DFT results

| crystal | case | functional | remark | quadrupole coupling C_Q of ⁶⁷Zn [MHz] |
|---|---|---|---|---|
| amorphous In-Ga-Zn-O (In:Ga:Zn = 1:3:6) | Zn atom (bonded to 4 O; 2.69 Å from the defect) at an O vacancy holding two H (charge +2; as one H on metal and a hydroxyl; the missing O was bonded to 1 In, 1 Ga and 2 Zn; nearest metals Ga at 1.9 Å, Zn at 2.0 Å, Zn at 2.2 Å, In at 3.1 Å and Ga at 3.5 Å) | HSE06 on r2SCAN geometries | such values missed their lab check; a learned potential made the glass; the sign means little, as η is near 1 | -12.1 |